RPBE-D3//r²SCAN+rVV10 gives O3 on GaN(0001) where there are three Cl to every four outermost Ga atoms (coverage 0.95 per nm², reacted: 2 of its O on 1 Ga, Cl came loose from the slab, and in the surface 4 Ga-Cl bonds opened and 2 Ga-Cl bonds formed) (remark: not checked against measurements; the slab has an unscreened polarization field; other products may be lower) an adsorption energy with surface reaction, referenced to the gas-phase molecule (exothermic negative) of 0.09 eV.
rev-vdW-DF2//r²SCAN+rVV10 gives HBr adsorbed on amorphous Si3N4 with 4.3 F and 4.3 NH per nm² (coverage 0.86 per nm², reacted: split into Br (unbound) and H (on N), 1 Br-H bond opened) (remark: not checked against measurements; one small patch, and a learned potential made the glass; the surface is metastable, as it has a lower form; other products may be lower) an adsorption energy with surface reaction, referenced to the gas-phase molecule (exothermic negative) of -0.51 eV.
ωB97M-V//r²SCAN+rVV10 gives HBr at the OH-terminated Si(111) surface, one OH per topmost Si (coverage 0.87 per nm², reacted: split into Br (unbound) and H (on O), 1 Br-H bond opened) (remark: not checked against measurements; an idealized termination; other products may be lower) an adsorption energy with surface reaction, referenced to the gas-phase molecule (exothermic negative) of -0.48 eV.